Simulation summary

MgGeAs2 (I-42d), at 1 GPa
functional: DFT-HSE06
average electron effective mass: 0.11 mₑ

YSc2AlN4 (C2/m), -1% biaxial strain in the (010) plane
functional: DFT-r2SCAN
average electron effective mass: 0.31 mₑ

BaAlGeH (P3m1)
functional: DFT-PBEsol
average electron effective mass: 0.25 mₑ

As2SO2 (C2), +1.5% biaxial strain in the (001) plane
functional: HSE06+D3
average electron effective mass: 0.85 mₑ

NaZnF3 (R3c)
functional: BLYP+U
average electron effective mass: 0.49 mₑ

XeF3 (P21/c)
functional: r²SCAN+D3(BJ)
average electron effective mass: 1.76 mₑ

Ba2TiSnO6 (P4/mmm), +3.6% shear strain between [001] and [110]
functional: DFT-HSE06
average electron effective mass: 0.38 mₑ

Rb2PbTe2 (Ibam), +1.5% biaxial strain in the (001) plane, other dimensions held
functional: DFT-HSE06
remark: doubtful
average electron effective mass: 0.94 mₑ